Calculated properties

At the TASK level, interstitial C near the interface of nitrided SiO2 on 4H-SiC(11-20) (0.9 Å into the 4H-SiC from interface 2, bonded to 1 C + 2 Si at charge +2, bonded to 4 Si at charge -2) (remark: one site in one model; the defect moves or rebonds away from this site; not converged with the cell's size; the same calculation in HSE06 missed its lab check) shows a defect level (0/-2) above E<sub>V</sub> of 4H-SiC of 1.89 eV.